First-principles data

- ZnBeSe2 (Pna21): r2SCAN highest longitudinal-optic (LO) polar mode frequency 528 1/cm
- CoSi3P3 (P21): r2SCAN highest longitudinal-optic (LO) polar mode frequency 521 1/cm
- Mg2BN2Br (C2/c): r2SCAN highest longitudinal-optic (LO) polar mode frequency 1832 1/cm
- TlV3O6(SeO3)2 (P63): r2SCAN highest longitudinal-optic (LO) polar mode frequency 970 1/cm
- NH4NaMnP2O7·3H2O (Cc): r2SCAN+U and HSE06 highest longitudinal-optic (LO) polar mode frequency 3613 1/cm
- Y2ScIn3Se6 (C2/m): r2SCAN and r2SCAN+rVV10 highest longitudinal-optic (LO) polar mode frequency 256 1/cm
- CuSeO4 (Pnma): r2SCAN and HSE06 highest longitudinal-optic (LO) polar mode frequency 962 1/cm
- half-Heusler ThRhSb: r2SCAN and r2SCAN+rVV10 highest longitudinal-optic (LO) polar mode frequency 162 1/cm
- NiNb2O6 (Pbcn): PBEsol+U highest longitudinal-optic (LO) polar mode frequency 868 1/cm
- GaPSe4 (P21/c): r2SCAN and r2SCAN+rVV10 highest longitudinal-optic (LO) polar mode frequency 475 1/cm
- InGeO3 (P-31m): r2SCAN highest longitudinal-optic (LO) polar mode frequency 761 1/cm
- Sr2YAg5S6 (C2/m): r2SCAN highest longitudinal-optic (LO) polar mode frequency 341 1/cm
- chalcopyrite ZnSiAs2 (I-42d): r2SCAN highest longitudinal-optic (LO) polar mode frequency 408 1/cm
- Mo(PO4)F (C2/m): r2SCAN+U and HSE06 highest longitudinal-optic (LO) polar mode frequency 1238 1/cm
- ordered Hg0.5Zn0.5Se (I-42d): r2SCAN and r2SCAN+rVV10 highest longitudinal-optic (LO) polar mode frequency 237 1/cm
- NdOCl (P4/nmm): r2SCAN highest longitudinal-optic (LO) polar mode frequency 552 1/cm
- Zn3Ti2O7 (Cmc21): r2SCAN highest longitudinal-optic (LO) polar mode frequency 746 1/cm
- CuTiO3 (P-1): r2SCAN and HSE06 highest longitudinal-optic (LO) polar mode frequency 852 1/cm
- CsK2Fe3(P2O7)2Cl (P-1): r2SCAN+U and HSE06 highest longitudinal-optic (LO) polar mode frequency 1249 1/cm
- Y3O4Br (Cmcm): r2SCAN highest longitudinal-optic (LO) polar mode frequency 628 1/cm
- CH3O3PSn (P21/c): r2SCAN and r2SCAN+rVV10 highest longitudinal-optic (LO) polar mode frequency 3118 1/cm
- Cs3ZnH5 (I4/mcm): r2SCAN highest longitudinal-optic (LO) polar mode frequency 1464 1/cm
- BaSb2B2O7 (R32): r2SCAN highest longitudinal-optic (LO) polar mode frequency 1048 1/cm
- Bi3(Se2O5)(SeO3)3F (P21): r2SCAN highest longitudinal-optic (LO) polar mode frequency 868 1/cm